Simulation summary

formula, space group, theory, remark, relative energy vs. the I4/mmm ordering with 57% heteroatomic pairs [meV atom⁻¹]
tantalum niobium nitride Ta3Nb4N7, No. 107, TPSS, doubtful: it includes the strain energy of another functional's geometry, 7.046